Calculated properties

AgInSn2 (P4/mmm), +6.75% shear strain between [100] and [001] by TM → density of states N(E) averaged over approximately E_F ± 0.2 eV 0.387 states/eV per atom, Fermi velocity averaged over the Fermi surface 9.462 10⁵ m/s, shearing stress 1.310 GPa